Simulation summary

Al4GaSb4As (Imm2) / PET-MAD-S 1.6 (machine-learned potential) / incompressibility: 54 GPa
Na₂LiTaS₄ (P4̄2m, tetragonal) / PET-OMat-S+D3(BJ) (machine-learned potential) / incompressibility: 11 GPa
ZrPtGe (F4̄3m, cubic) / PET-OMat-S (machine-learned potential) / incompressibility: 142 GPa
Pt₂CuSi (P4/mmm, tetragonal) / MACE-MPA-0 (machine-learned potential) / incompressibility: 174 GPa
FeBiTe (P2₁/c, monoclinic) / PET-OMat-S (machine-learned potential) / incompressibility: 88 GPa
Hf₃ZrCN₃ (P4/mmm, tetragonal) / PBEsol / incompressibility: 270 GPa
NaLuPo₂ (R3̄m, rhombohedral) / vdW-DF-C09 / incompressibility: 32 GPa
ordered Ga₀.₂Al₀.₈As₀.₄Sb₀.₆ (I4̄m2, tetragonal) / r2SCAN / incompressibility: 62 GPa
W₂Al (I4/mcm, tetragonal) / optB88-vdW / incompressibility: 226 GPa
Sr₂AuP (R3m, rhombohedral) / PET-OMAD-S (machine-learned potential) / incompressibility: 36 GPa
TiZr₂N (Immm, orthorhombic) / PBEsol / incompressibility: 149 GPa
Ag3BiS4 (I-42m) / PBEsol / incompressibility: 63 GPa
ordered MgAl₀.₅In₁.₅O₄ (R3̄m, rhombohedral) / PBEsol / incompressibility: 148 GPa
Sr2LaTaSe6 (R-3) / PET-OMat-S (machine-learned potential) / incompressibility: 48 GPa
Ca₃AsBrCl₂ (P4/mmm, tetragonal) / vdW-DF2 / incompressibility: 37 GPa
Mg₅CdTe₃Se₃ (Pmm2, orthorhombic) / PET-OMat-S (machine-learned potential) / incompressibility: 52 GPa
ordered In₀.₄Ga₀.₆P₀.₈Sb₀.₂ (Cm, monoclinic) / PET-OMAD-S (machine-learned potential) / incompressibility: 65 GPa
TiCu₃In₂ (P4/mmm, tetragonal) / PBEsol / incompressibility: 113 GPa
TaSnSSe₃ (P3m1, trigonal) / HSE06+D3(BJ) / incompressibility: 49 GPa
BaAgI₃ (C2/m, monoclinic) / PBEsol / incompressibility: 20 GPa
NaO (Immm) / PBEsol / incompressibility: 49 GPa
Cd2GeSiAs2P2 (C2) / PET-OMAD-S (machine-learned potential) / incompressibility: 69 GPa
Sc₆InYN₈ (R3m, rhombohedral) / PBEsol / incompressibility: 202 GPa
Gd₃Cu₂AgO₆ (C2/m, monoclinic) / MACE-MPA-0 (machine-learned potential) / incompressibility: 113 GPa
CaPtO₃ (Cmcm, orthorhombic) / PBEsol / incompressibility: 166 GPa
ZnCd3Sb4P4 (P1) / MACE-MPA-0 (machine-learned potential) / incompressibility: 32 GPa
Sc₂Se₃ (C2/m, monoclinic) / MACE-MPA-0+D3(BJ) (machine-learned potential) / incompressibility: 54 GPa
LaCu4In (Cmmm) / PBEsol / incompressibility: 103 GPa
RuCu₂Al (F4̄3m, cubic) / HSE12s / incompressibility: 174 GPa
ZnCo₃Ge₂ (P6/mmm, hexagonal) / MACE-MPA-0 (machine-learned potential) / incompressibility: 149 GPa
VClBr₃ (Pmn2₁, orthorhombic) / rVV10 / incompressibility: 11 GPa
ordered InP₀.₂₅As₀.₅Sb₀.₂₅ (Pmm2, orthorhombic) / PET-MAD-S 1.6 (machine-learned potential) / incompressibility: 54 GPa